Computed values

According to r²SCAN, Pd5MnAs (space group #123) has a G of 62 GPa and a Young's modulus E of 164 GPa.
According to r2SCAN+U, Fe3O2F5 (space group P21/c) has a G of 37 GPa and a Young's modulus E of 99 GPa.
At the r²SCAN level, Ca2Hf5O12 (space group P-1) shows a G of 70 GPa and a Young's modulus E of 183 GPa.
According to r2SCAN+U, Fe14Zn3O24 (space group #44) has a G of 70 GPa and a Young's modulus E of 185 GPa.
At the r2SCAN+rVV10 level, HgP2 (space group P-3m1) shows a G of 17 GPa and a Young's modulus E of 43 GPa.
At the r²SCAN level, Nb12Li11O36 (space group #1) shows a G of 66 GPa and a Young's modulus E of 164 GPa.
According to r²SCAN, Mn7Ti10C2 (space group #139) has a G of 67 GPa and a Young's modulus E of 167 GPa.
At the r²SCAN level, Mn3VNb2 (space group #166) shows a G of 99 GPa and a Young's modulus E of 242 GPa.
At the r2SCAN+U level, KMn4Fe2O12H (space group #12) shows a G of 67 GPa and a Young's modulus E of 169 GPa.
According to r²SCAN, RaCsAs (space group #216) has a G of 7 GPa and a Young's modulus E of 18 GPa.